layered hexagonal (held flat) AlN with Y on 16.7% of the cation sites, clamped to the wurtzite phase's (0001) plane at -3% biaxial strain, one quasi-random Al40Y8N48 cell; r2SCAN+rVV10; effective coordination number of Al 3.4; average bond distance of Al to its bonded neighbors 1.833 Å; effective coordination number of Y 3.9; average bond distance of Y to its bonded neighbors 2.203 Å; effective coordination number of N 3.1; average bond distance of N to its bonded neighbors 1.845 Å
hydroxylated anatase TiO2(001), with 4.7 terminal OH per nm², surface O atom (bonded to 2 Ti, and to Ti of the adsorbate; 1.2 Å below the adsorbate-free surface's top heavy atom) beside the adsorbed product of the step O-H* + O-Ti(NMe2)3* → (O)2Ti(NMe2)2* + HNMe2 (earlier: Ti(NMe2)4 binds at O-H and loses NMe2 as HNMe2), coverage 0.78 per nm²; r2SCAN+rVV10 (remark: the real surface's full reconstruction is left out; the product may have lower forms); O-Ti bond length (min) 1.91 Å; longest O–Ti bond 2.38 Å; distance from surface O to the bonded Ti atom of the adsorbate 1.95 Å
Mo(110) surface reaction step Al(CH<sub>3</sub>)<sub>2</sub>(s) + MoCl<sub>5</sub>(s) → Al(CH<sub>3</sub>)<sub>2</sub>Cl(s) + MoCl<sub>4</sub>(s), with (s) denoting an adsorbed surface species; optB88-vdW//rev-vdW-DF2 (remark: this method puts whole depositions too far uphill); ΔE of reaction with adsorbates at infinite separation -1.01 eV
RhF<sub>2</sub>⁺ + H + 2e⁻ channel in electron ionization of gaseous RhHF<sub>2</sub>; ωB97M-V//ωB97X-D3(BJ) (remark: not checked against measurements); minimum energy thermochemically required for the reaction at 0 K 12.77 eV
monoclinic (P21/c) ZrO2 with Al on 3.12% of the cation sites, Gd on 3.12% of the cation sites and compensating vacancies on 1.56% of the O sites, stress-free, one quasi-random Zr30AlGdO63 cell; r2SCAN+rVV10; cell angle beta 99.3 °; unit-cell volume per cation site 34.99 Å3
reaction CO* → C* + O* on TiN(100); non-spin-polarized r2SCAN+rVV10//rev-vdW-DF2 in VASP (remark: the same calculation in rev-vdW-DF2 missed its lab check; these minima needn't be the lowest); forward energy barrier measured from the nearest reactant-side minimum along the reaction path 0.884 eV; barrier of the reverse reaction from the nearest minimum on the product side of the transition state 0.615 eV
wurtzite ZnO (P6<sub>3</sub>mc), Sb-for-Zn substitution, charge +2, spin 1/2, about C3v symmetry, nucleus: O with 1 Sb at 1.99 Å and 3 Zn at 2.09 Å, 1.99 Å from the atom with the most spin; r2SCAN on HSE06 geometries (remark: this charge is never the stable one; in a test radical the isotropic part was over 25% off the all-electron value); isotropic hyperfine parameter a for ¹⁷O -107 MHz; ¹⁷O anisotropic HFCC A<sub>aniso</sub> (A∥ = A<sub>iso</sub> + 2A_aniso) -18.5 MHz
amorphous indium-zinc oxide (1:3 In:Zn), In atom (bonded to 5 O; to 6 O without the defect; 2.57 Å from the defect) at interstitial H (charge -1; as a hydroxyl; nearest metals Zn at 2.2 Å, In at 2.4 Å, Zn at 2.5 Å, In at 2.6 Å and Zn at 2.6 Å); LAK on r2SCAN geometries (remark: such values missed their lab check, which had only other elements; a learned potential made the glass; it may ionize in a larger cell; metals trap two of the electrons, and in HSE06 such forms are almost never as stable as charge +1; includes a lasting rearrangement of the glass); ¹¹⁵In quadrupolar coupling constant C_Q -165 MHz